| Crystal | Symmetry | System | Method | net μ_spin per cell [μB] | Maximum local spin moment [μB] |
|---|---|---|---|---|---|
| ordered Mg0.4Cd0.6Te | Cm | vanadium substitutional on Cd (site 1 of 2), 1 in 9 | DFT-PBEsol | 3 | 2.531 |